{"formula": "HfPd2Au", "sg": "#123", "xc": "MACE-MPA-0 (machine-learned potential)", "volume [Å³/atom]": 17}
{"formula": "Pt2AuSn6", "sg": "P-31m", "case": "(10-10) surface, 11.5 Å film", "xc": "LDA", "remark": "doubtful: it includes the strain energy of another functional's geometry", "surface energy [J/m2]": 1.1}
{"formula": "Mg3Pd", "sg": "#185", "case": "neutral Pd on the Mg site (site 4 of 4), 24 atoms per supercell", "xc": "r2SCAN", "density of states within about 0.4 eV of the Fermi level [states/eV per atom]": 0.405}
{"formula": "GeSi3", "sg": "Pmm2", "xc": "PBEsol", "calculated gap between filled and empty levels [eV]": 0.102}
{"formula": "Zr2CoGe", "sg": "P21/m", "case": "(100) surface, 10.1 Å film", "xc": "PBEsol", "density of states within about 0.2 eV of the Fermi level [states/eV per atom]": 0.832}
{"formula": "Pt4In", "sg": "Imma", "case": "(001) surface, 20.8 Å film", "xc": "SOGGA", "remark": "doubtful: it includes the strain energy of another functional's geometry", "surface energy [J/m2]": 2.0}
{"formula": "Hf2Zr2NbN5(010) surface", "sg": "#44", "case": "9.0-Å-thick slab", "xc": "HSE06", "remark": "doubtful: it includes the strain energy of another functional's geometry", "surface energy [J/m2]": 1.5}
{"formula": "Pb4SnTe5(100) surface", "sg": "#139", "case": "9.1-Å-thick slab", "xc": "PBEsol", "surface energy [J/m2]": 0.3}
{"formula": "Na2PdO3", "sg": "#12", "case": "Ca on the Na site (site 2 of 3), substituted fraction x = 1/12", "xc": "PET-OMat-S (machine-learned potential)", "substitution energy [eV]": -2.9}
{"formula": "ordered Ta0.5Nb0.5CuAl", "sg": "#38", "case": "neutral Cu vacancy defect (site 3 of 3), 36 atoms per supercell", "xc": "r2SCAN+SOC", "remark": "doubtful: the average over energy may be far from the value at the Fermi level itself, and can even change the other way", "density of states within about 0.4 eV of the Fermi level [states/eV per atom]": 0.657}
{"formula": "Hg3SSe2(100) surface", "sg": "#36", "case": "6.4-Å-thick slab", "xc": "PET-OMat-S+D3(BJ) (machine-learned potential)", "surface energy [J/m2]": 0.3}
{"formula": "Cr5Mn", "sg": "Cmmm", "xc": "r2SCAN", "volume [Å³/atom]": 11}
{"formula": "Ti3Ag3Au", "sg": "#63", "xc": "r2SCAN", "remark": "doubtful", "formation energy [eV/atom]": -0.1}
{"formula": "Li6AsPS2Se6", "sg": "Cm", "xc": "PET-OMAD-S (machine-learned potential)", "shear modulus (Hill average) [GPa]": 8.74, "Young's modulus (Hill average) [GPa]": 23.85, "highest zone-centre vibration of the computed cell [cm⁻¹]": 513.9, "energy of mixing from Li3PSSe3 and Li3AsSSe3 in the Cm structure [meV/atom]": 0.278, "Poisson's ratio (Hill average)": 0.364, "longitudinal speed of sound in a polycrystal [km/s]": 3.553}
{"formula": "Cs4RhO4", "sg": "C2/m", "xc": "PBEsol+SOC", "magnetic moment [μB/atom]": 0.3}
{"formula": "Ti2PtPdIn2", "sg": "#187", "xc": "PBEsol", "density of states within about 0.4 eV of the Fermi level [states/eV per atom]": 0.735}
{"formula": "SnMoO4", "sg": "I41md", "xc": "HSE06", "remark": "not the ground state; doubtful", "calculated band gap [eV]": 0.4}
{"formula": "ordered MoS1.4Se0.2Te0.4", "case": "freestanding sheet", "xc": "r2SCAN", "remark": "doubtful", "ionization potential [eV]": 5.7}
{"formula": "CsB3H3", "sg": "#225", "case": "neutral B vacancy defect, 28 atoms per supercell", "xc": "HSE06", "remark": "doubtful", "calculated widest gap near the Fermi level [eV]": 1.490}
{"formula": "LiYS2(100) surface", "sg": "#141", "case": "10.8-Å-thick slab", "xc": "HISS", "remark": "doubtful: it includes the strain energy of another functional's geometry", "surface energy [J/m2]": 0.5}
{"formula": "Mn3ZnF8", "sg": "#21", "case": "neutral F vacancy defect (site 2 of 3), 36 atoms per supercell", "xc": "PBEsol+DMFT", "remark": "not the ground state", "largest lasting moment of a d shell in the paramagnet [μB]": 4.926, "largest instantaneous moment of a d shell [μB]": 4.934}
{"formula": "ordered InTe0.5Se0.5", "sg": "#164", "case": "freestanding sheet, number of layers: 1", "xc": "r2SCAN+D3(BJ)", "remark": "doubtful", "electron affinity [eV]": 4.0}
{"formula": "Cd2Zn3S4Se", "sg": "Imm2", "xc": "r2SCAN+rVV10", "hole mass (harmonic mean over directions) [m_e]": 0.405}
{"formula": "Sr3MgP", "sg": "#221", "xc": "r2SCAN+SOC", "density of states within about 0.4 eV of the Fermi level [states/eV per atom]": 0.808}